Formula; Space group; Method; Result
NbB5O10; P21/c, #14; r2SCAN shifted to the HSE06 gap; "onset of direct absorption at 1 per μm 5.20 eV; calculated onset above band gap 0.00 eV; onset of direct absorption at 10 per μm 5.29 eV; direct absorption at 589 nm 0.00 per μm; efficiency of an ideal solar cell 0.5 μm thick by direct absorption 0.0 %"
Ca2Fe5B4; Fmmm, #69; DFT-r2SCAN; "electrons per atom (filled shells, Fe 3d) 6.8; band centre from the Fermi level (filled shells, Fe 3d) -2.39 eV; electrons per atom (filled shells, B 2p) 2.8; band centre from the Fermi level (filled shells, B 2p) -3.24 eV"
Ru5Pt4; I4/mmm; DFT-r2SCAN; "mean Bader basin volume (Ru) 13.1 Å³; mean Bader basin volume (Pt) 15.8 Å³"
TiCoCu; I4mm; DFT-r2SCAN; magnetic moment 0.24 μB per atom
Hf3Zr2Co2; C2/m; DFT-r2SCAN; "sizes of spin moments (with spin-orbit coupling, Co) 0.77 μB; net spin moment (with spin-orbit coupling) 1.46 μB per formula unit"
SrPd2Ag3; P6/mmm; DFT-r2SCAN; states at the Fermi level 0.29 per eV per atom
PbNiIn2O6; R3, #146; r2SCAN+U shifted to the HSE06 gap; "refractive index at 589 nm (across c) 2.37; refractive index at 589 nm (along c) 2.34"
K3PO4; Pnma, #62; DFT-r2SCAN; "electrons per atom (filled shells, K 3p) 6.0; band centre from the valence band top (filled shells, K 3p) -11.93 eV; electrons per atom (filled shells, P 3p) 1.1; band centre from the valence band top (filled shells, P 3p) -4.27 eV; electrons per atom (filled shells, O 2p) 5.1; band centre from the valence band top (filled shells, O 2p) -1.97 eV"
LaPt6Ge3Si; P-6m2, #187; DFT-r2SCAN; mean interband ε2 from 800 to 2500 nm 37
Th2Se5; Pbcn, #60; r2SCAN shifted to the HSE06 gap; "refractive index at 589 nm (along a) 1.66; refractive index at 589 nm (along b) 3.38; refractive index at 589 nm (along c) 1.65"
CsHIF7; P-1; DFT-r2SCAN; "energy above hull 0.0 meV/atom; cohesive energy 3.06 eV/atom; density 3.94 g/cm³; formation energy with spin-orbit coupling -2.011 eV/atom"
Ca3Au2As; P-3m1; DFT-r2SCAN; states at Fermi level with spin-orbit coupling 0.43 per eV per atom
K2ErYTe4; P2/m, #10; r2SCAN+rVV10; volume 34.6 Å³ per atom
K5TaO4Cl2; Amm2, #38; DFT-r2SCAN; cohesive energy with spin-orbit coupling 4.47 eV/atom
CaLa2Rh2; P4/mbm, #127; DFT-r2SCAN; volume 25.3 Å³ per atom
MnS2; R-3m, #166; r2SCAN+rVV10; distance to the next valence band of its spin 0.00 eV